two-atom system of uncharged Cr and Hg in free space, lowest electronic state found, classical scattering by the repulsive part of the potential, Hg striking Cr at rest, by laboratory energy
functional: scalar-relativistic r2SCAN
remark: not checked against measurements
nuclear stopping power per unit atomic number density at 486 eV: 742 eV Å²
nuclear stopping power per unit atomic number density at 1457 eV: 1370 eV Å²
nuclear stopping power per unit atomic number density at 4858 eV: 2550 eV Å²
nuclear stopping power per unit atomic number density at 14573 eV: 4180 eV Å²

Si (silicon) (Fd-3m), ordered alloy formed by replacing 1 out of every 16 Si atoms with B, neutral Si15B cell of symmetry F-43m, in shear on (111) along [11-2], other stresses relaxed
functional: r2SCAN
strain energy at 42% shear strain: 354.8 meV atom⁻¹

a-InGaZnO (In:Ga:Zn = 5:1:3), O atom (of a hydroxyl; neighbours In at 2.18 Å (which has 6 O), In at 2.19 Å (6 O), In at 2.27 Å (5 O); H at 0.984 Å; 0.98 Å from the defect) at interstitial H (charge +1; as a hydroxyl; nearest metals In at 2.3 Å, In at 2.5 Å, In at 2.6 Å, Ga at 2.6 Å and In at 3.2 Å)
functional: r2SCAN
remark: not checked against measurements; a learned potential made the glass; without the cell's charged background, about 0.2 eV higher per unit of positive charge; with the core hole its sign may differ
initial-state O 1s core-level shift (CLS) from the mean O binding energy in the defect-free film: 1.37 eV
O 1s binding energy shift in the initial-state approximation, relative to the same atom without the defect: 1.79 eV

dissociative ionization of gas-phase CH2FCN by electron impact to give CHFCN⁺ + H + 2e⁻, parent molecule: fluoroacetonitrile
functional: ωB97M-V//ωB97X-D3(BJ)
reaction threshold energy from thermochemistry at 0 K: 13.68 eV

free-standing α-Al2O3 in the corundum structure (R-3c, (01-12) slab, thickness = 8 cation layers), indexed on a 4.8 × 4.8 × 13.0 Å cell, 2×2 cell, bare, doped with 1 Y for Al per 97 Å² cell, dopants in the middle layers
functional: r2SCAN on r2SCAN+rVV10 geometries
remark: not checked against measurements
solution energy (taking up bixbyite Y2O3 and giving off corundum): 2.591 eV per Y
absolute value of the change in the vacuum potential jump on dopant incorporation: 0.20 eV

oxidative attack by aqueous peroxyacetic acid on the Ge–H bond of the Ge model cluster GeH(GeH3)2-H, 3 further explicit waters, etchant at 1 mol/L, one-step oxidation
functional: r2SCAN-D4/SMD//B3LYP-D4
remark: this method missed its lab check; the change with temperature is unreliable; B3LYP-D4 and ωB97M-V disagree, so the saddle may be misplaced; ωB97M-V's barriers for Ge and SiGe are far above those from measured etch rates
log10 of the Eyring rate constant per bond (s⁻¹) at 80 °C and 1 M etchant: 2.0

orthorhombic Pt3Ge2 (Cmcm), r2SCAN structure, axes a < c < b
functional: PBEsol + Boltzmann transport with a constant relaxation time
remark: the same calculation in r2SCAN missed its lab check on Hall coefficients for a constant mean free path; a component's sign depends on the scattering that is assumed
initial slope dρ_H/dB of the ordinary Hall resistivity for B ∥ a at 295 K (negative if electron-like): -0.537 ×10⁻¹⁰ m³/C
weak-field ordinary Hall coefficient at 295 K with the magnetic field along the b axis: -1.82 ×10⁻¹⁰ m³/C
low-field ordinary Hall coeff. (295 K, B ∥ c, n-type negative): -0.166 ×10⁻¹⁰ m³/C
ordinary RH at 295 K (low-field limit, directional average, negative if electron-like): -0.842 ×10⁻¹⁰ m³/C

Si-N bond scission by aqueous HCl in Si(NHSiH3)3-NH2 (a model cluster for Si3N4), 3 further explicit waters, etchant at 1 mol/L, its parts already together, associative path
functional: r2SCAN-D4/SMD//B3LYP-D4
remark: this method missed its lab check
ΔGRC relative to isolated reactants (T = 25 °C): -31.3 kJ mol⁻¹
activation free energy from the separated reactants to the first transition state (Si–Cl bond formation) at 25 °C: 19.2 kJ mol⁻¹
ΔG of the adduct intermediate with respect to the separate reactants at 25 °C: 5.8 kJ mol⁻¹
ΔG‡(TS2) with respect to the separated reactants for Si–N bond scission at 25 °C: 30.7 kJ mol⁻¹
G(product complex) − G(separated reactants) at 25 °C: 3.9 kJ mol⁻¹

MgO (magnesia), nearest-neighbor Na_Mg–V_Mg pair, in the lowest form on its migration path
functional: r2SCAN
remark: the pair may not be bound; a rival form or path lies close; an unsure charge correction; not checked against measurements
relaxation volume ΔV_rel of the -3 charge state, Fermi energy at the valence band edge: 13.0 Å3
V_rel (q = -3, EF = CBM): -16.4 Å3

gaseous Ta(NEt)(OH)3
functional: PBE0-D3(BJ)
dipole moment: 2.49 D
E_HOMO: -7.13 eV
calculated ε_LUMO − ε_HOMO: 6.59 eV
ZPE: 290.6 kJ mol⁻¹
absolute entropy at 298 K (standard state): 428 J/(mol K)
harmonic ν̃ of the most intense IR band: 3960 cm-1

fluorinated (-111) facet of m-HfO2 (θ_F = 18.3 nm⁻²), surface F atom (bonded to Hf; 0.5 Å below the adsorbate-free surface's top heavy atom; one of 2 alike) beside intact adsorbed pyridine, coverage 0.76 per nm²
functional: r2SCAN+rVV10
remark: the surface is metastable, as it has a lower form; a bond of the surface opens
bonded F–Hf distance: 1.91 Å

TiN(111) capped by 1 ML O in the next-layer N positions, with one in three O bearing H, MoO2Br2 adsorbed, 0.93 nm² cell, gas at 10 Pa
functional: transition-state theory on optB88-vdW//r2SCAN+rVV10
remark: not checked against measurements; crowded by its periodic images; the adsorbed molecule is an ion
base-10 logarithm of the equilibrium fractional coverage of the intact adsorbate at 250 °C, without reactions: -2.5